Experimentally, unstrained HfO2 (phase not stated) has a density of 10.108 g/cm³ (X-ray diffraction).
Task: estimate the DFT-PBEsol result for rutile HfO2 (No. 136) (under uniaxial strain of +2% in the [110] direction).
Answer: lattice parameter along the a axis 4.882 Å, cell length c 3.189 Å, theoretical density 9.199 g/cc, mean NN distance 2.086 Å, shortest Hf–X distance (X in the first shell) 2.079 Å and distance from hafnium to the furthest atom in its first coordination sphere 2.122 Å

Task: estimate the DFT-r2SCAN result for Al5BN6 (No. 156) (P = 5 GPa).
Answer: lattice parameter along the a axis 3.010 Å, cell length c 14.52 Å, theoretical density 3.349 g/cc, mean NN distance 1.789 Å, shortest N–X distance (X in the first shell) 1.508 Å and distance from nitrogen to the furthest atom in its first coordination sphere 1.889 Å

Task: estimate the DFT-PBEsol result for Mg6Zn2Te7Se (No. 44) (-2.25% (001) biaxial strain).
Answer: lattice parameter along the a axis 8.213 Å, lattice parameter b 11.09 Å, cell length c 8.688 Å, theoretical density 5.242 g/cc, mean NN distance 2.650 Å and shortest Mg–X distance (X in the first shell) 2.571 Å

Q: What does DFT-PBEsol give for Ru2AlNi (P2/m) (at 5 GPa)?
A: The lattice parameter along the a axis is 4.468 Å, the lattice parameter b is 2.689 Å, the cell length c is 4.373 Å, the theoretical density is 9.529 g/cc, the mean NN distance is 2.567 Å and the average distance from the Al site to its 12 nearest neighbors is 2.609 Å.